First-principles data

- MgFe3As2 (P4mm): DFT (r2SCAN) calculated Eg 0.00 eV
- lithium titanium silicate (P4/nmm), gap: HSE06, wavelength: 589, thickness: 500: DFT (r2SCAN) calculated Kane parameter Ep for the transition across the lowest direct bandgap 0.00 eV